{"compound": "Ca5CuAu2", "space_group": "Pbam", "method": "r2SCAN", "R(450 nm) [%]": 71, "R(550 nm) [%]": 72, "R(633 nm) [%]": 73, "R(650 nm) [%]": 73}
{"compound": "CaLaIr", "space_group": "Pnma", "method": "r2SCAN", "R(450 nm) [%]": 45, "R(550 nm) [%]": 46, "R(633 nm) [%]": 37, "R(650 nm) [%]": 37}
{"compound": "Cs2KZnF6", "space_group": "Fm-3m", "method": "r2SCAN", "R(450 nm) [%]": 25, "R(550 nm) [%]": 11, "R(633 nm) [%]": 6, "R(650 nm) [%]": 5}
{"compound": "MoPt2Ag", "space_group": "P4/mmm", "method": "r2SCAN", "R(450 nm) [%]": 62, "R(550 nm) [%]": 60, "R(633 nm) [%]": 60, "R(650 nm) [%]": 61}
{"compound": "WMoNiRu", "space_group": "Pmmm", "method": "r2SCAN", "R(450 nm) [%]": 65, "R(550 nm) [%]": 62, "R(633 nm) [%]": 63, "R(650 nm) [%]": 63}
{"compound": "CaY5Ag4", "space_group": "P4/mmm", "method": "r2SCAN", "R(450 nm) [%]": 37, "R(550 nm) [%]": 47, "R(633 nm) [%]": 58, "R(650 nm) [%]": 61}
{"compound": "AuGeSi", "space_group": "Pmm2", "method": "r2SCAN", "R(450 nm) [%]": 44, "R(550 nm) [%]": 44, "R(633 nm) [%]": 47, "R(650 nm) [%]": 48}
{"compound": "AgAu2Zn", "space_group": "Cmmm", "method": "r2SCAN", "R(450 nm) [%]": 55, "R(550 nm) [%]": 75, "R(633 nm) [%]": 83, "R(650 nm) [%]": 85}
{"compound": "La2MgPd4Ga3", "space_group": "P-4m2", "method": "r2SCAN", "R(450 nm) [%]": 43, "R(550 nm) [%]": 53, "R(633 nm) [%]": 62, "R(650 nm) [%]": 65}
{"compound": "Ti4RhCu", "space_group": "P4/mmm", "method": "r2SCAN", "R(450 nm) [%]": 55, "R(550 nm) [%]": 63, "R(633 nm) [%]": 60, "R(650 nm) [%]": 60}
{"compound": "Y2Rh2Al3", "space_group": "C2/m", "method": "r2SCAN", "R(450 nm) [%]": 45, "R(550 nm) [%]": 48, "R(633 nm) [%]": 55, "R(650 nm) [%]": 56}
{"compound": "SiAs2Te4", "space_group": "R-3m", "method": "r2SCAN+rVV10", "R(450 nm) [%]": 80, "R(550 nm) [%]": 77, "R(633 nm) [%]": 71, "R(650 nm) [%]": 69}
{"compound": "LaPtAg2", "space_group": "Cmcm", "method": "r2SCAN", "R(450 nm) [%]": 46, "R(550 nm) [%]": 51, "R(633 nm) [%]": 55, "R(650 nm) [%]": 55}
{"compound": "Zr6NbAu5", "space_group": "Cmmm", "method": "r2SCAN", "R(450 nm) [%]": 46, "R(550 nm) [%]": 52, "R(633 nm) [%]": 58, "R(650 nm) [%]": 59}
{"compound": "TiNbAl", "space_group": "P6_3/mmc", "method": "r2SCAN", "R(450 nm) [%]": 56, "R(550 nm) [%]": 55, "R(633 nm) [%]": 57, "R(650 nm) [%]": 57}
{"compound": "Sc6Sn2CO", "space_group": "Fm-3m", "method": "r2SCAN", "R(450 nm) [%]": 37, "R(550 nm) [%]": 34, "R(633 nm) [%]": 34, "R(650 nm) [%]": 39}
{"compound": "PdSeS", "space_group": "P3m1", "method": "r2SCAN+rVV10", "R(450 nm) [%]": 67, "R(550 nm) [%]": 66, "R(633 nm) [%]": 62, "R(650 nm) [%]": 62}
{"compound": "CaNi3PdB", "space_group": "P6/mmm", "method": "r2SCAN", "R(450 nm) [%]": 51, "R(550 nm) [%]": 56, "R(633 nm) [%]": 57, "R(650 nm) [%]": 56}
{"compound": "Mg5Zn", "space_group": "Amm2", "method": "r2SCAN", "R(450 nm) [%]": 91, "R(550 nm) [%]": 91, "R(633 nm) [%]": 90, "R(650 nm) [%]": 90}
{"compound": "Sr2Ir3CuGe4", "space_group": "P-4m2", "method": "r2SCAN", "R(450 nm) [%]": 46, "R(550 nm) [%]": 52, "R(633 nm) [%]": 63, "R(650 nm) [%]": 65}
{"compound": "Ti2PdCu", "space_group": "I4/mmm", "method": "r2SCAN", "R(450 nm) [%]": 46, "R(550 nm) [%]": 46, "R(633 nm) [%]": 57, "R(650 nm) [%]": 59}
{"compound": "Co4PdSe8", "space_group": "F-43m", "method": "r2SCAN", "R(450 nm) [%]": 44, "R(550 nm) [%]": 46, "R(633 nm) [%]": 43, "R(650 nm) [%]": 43}
{"compound": "BiSn4Te3", "space_group": "I4/mmm", "method": "r2SCAN+rVV10", "R(450 nm) [%]": 78, "R(550 nm) [%]": 73, "R(633 nm) [%]": 75, "R(650 nm) [%]": 75}
{"compound": "anti-ThCr2Si2-type Ho2BiO2", "method": "r2SCAN", "R(450 nm) [%]": 15, "R(550 nm) [%]": 49, "R(633 nm) [%]": 66, "R(650 nm) [%]": 66}
{"compound": "Pd7CuP2", "space_group": "I4/mmm", "method": "r2SCAN", "R(450 nm) [%]": 51, "R(550 nm) [%]": 50, "R(633 nm) [%]": 53, "R(650 nm) [%]": 54}
{"compound": "Ba3RhPt6B2", "space_group": "R-3m", "method": "r2SCAN", "R(450 nm) [%]": 46, "R(550 nm) [%]": 47, "R(633 nm) [%]": 53, "R(650 nm) [%]": 54}
{"compound": "Sr3PdIn3Ge2", "space_group": "P-62m", "method": "r2SCAN", "R(450 nm) [%]": 46, "R(550 nm) [%]": 57, "R(633 nm) [%]": 60, "R(650 nm) [%]": 59}
{"compound": "PuRu3B2", "space_group": "P6/mmm", "method": "r2SCAN", "R(450 nm) [%]": 45, "R(550 nm) [%]": 52, "R(633 nm) [%]": 56, "R(650 nm) [%]": 57}
{"compound": "Ba2In4Ga3Bi", "space_group": "P-4m2", "method": "r2SCAN", "R(450 nm) [%]": 62, "R(550 nm) [%]": 60, "R(633 nm) [%]": 60, "R(650 nm) [%]": 60}
{"compound": "La4IrSe3", "space_group": "Cmmm", "method": "r2SCAN+rVV10", "R(450 nm) [%]": 34, "R(550 nm) [%]": 23, "R(633 nm) [%]": 21, "R(650 nm) [%]": 21}
{"compound": "Zr5Ge4", "space_group": "P6_3/mcm", "method": "r2SCAN", "R(450 nm) [%]": 44, "R(550 nm) [%]": 51, "R(633 nm) [%]": 53, "R(650 nm) [%]": 53}
{"compound": "NbMn2Al5", "space_group": "I4/mmm", "method": "r2SCAN", "R(450 nm) [%]": 51, "R(550 nm) [%]": 52, "R(633 nm) [%]": 54, "R(650 nm) [%]": 55}